Crystal, Symmetry, System, Theory, Remark, Principal ¹¹B hyperfine coupling constant of smallest magnitude [MHz], Boron-11 HFC principal value (second largest in magnitude) [MHz], Boron-11 HFC principal value (largest in magnitude) [MHz], Core spin-polarisation contribution to the ¹¹B Fermi contact term [MHz]
h-BN, "P63/mmc, hexagonal", "N antisite on the B site adjacent to an O-for-N substitution, at the measured lattice, charge 0, spin 1/2, about Cs symmetry, nucleus: B with 3 N at 1.43 to 1.44 Å, 2.43 Å from the atom with the most spin, mean of 2 alike", HSE06 hybrid DFT, in a test radical the isotropic part was over 25% off the all-electron value, 9.47, 10.5, 18.3, -1.74